Simulation summary

Task: estimate the r2SCAN meta-GGA result for ScTaO<sub>4</sub> in No. 115 (at the lattice parameters of YTaO<sub>4</sub>) (remark: doubtful).
Answer: CBM effective mass 0.74 m0